Computed values

## (010)-oriented Nb<sub>2</sub>WVO<sub>8</sub> surface in Cmm2, No. 35, 10.2 Å slab
revPBE results
remark: not the ground state
electron work function: 3.99 eV

## ordered Cs<sub>0.5</sub>K<sub>0.5</sub>Br in R-3m, No. 166, neutral antisite Cs on the K sublattice, supercell size: 28 atoms, reference: pure elements
MACE-MPA-0 (machine-learned potential) results
formation energy E<sub>f</sub>: -0.03 eV